An aluminum-for-tin substitution in a sheet of SnSb2Te4 (+1% in-plane biaxial strain, 1 in 4 substituted) was studied in PBE+D3(BJ) (remark: doubtful: it includes the strain energy of another functional's geometry), where its substitution energy equals 0.47 eV. Within MACE-MPA-0+D3(BJ) (machine-learned potential), O substituting for S (site 3 of 3) in HfZrSe3S3 (Pm) (1 in 12) is found to have a substitution energy of -1.77 eV. Within PET-OMat-S (machine-learned potential), a substitutional cobalt atom in hcp Cu (1 of 36 replaced) is found to have a substitution energy of 0.66 eV. A tantalum-for-molybdenum substitution in orthorhombic MoWNb2S8 (Pmm2, no. 25) (1 of 4 replaced) was studied in PBE+D3(BJ), where its substitution energy equals -0.55 eV. Within PET-OMat-S (machine-learned potential), Pb substituting for Al (site 3 of 3) in GaAl3As4 (R3m) (1 in 12) is found to have a substitution energy of 1.77 eV. Within PBEsol, Sn substituting for Ga in GaAlN2 (Pmn21) (1 in 8) is found to have a substitution energy of 3.27 eV. Within optB88-vdW, a bromine-for-selenium substitution (site 4 of 6) in monoclinic Hf4SSe6Te (Pm, no. 6) (1 of 12 replaced) (remark: doubtful: it includes the strain energy of another functional's geometry) is found to have a substitution energy of -0.19 eV. Within PET-OMat-S (machine-learned potential), Pd substituting for Co in MnFe6Co (P4/mmm) (1 in 4) is found to have a substitution energy of 0.51 eV.